DFT results

In₄TeN₃ (Pm3̄m); TPSS (remark: doubtful: it includes the strain energy of another functional's geometry); mixing enthalpy with respect to Fm3̄m InTe and Fm3̄m InN 776.8 meV/atom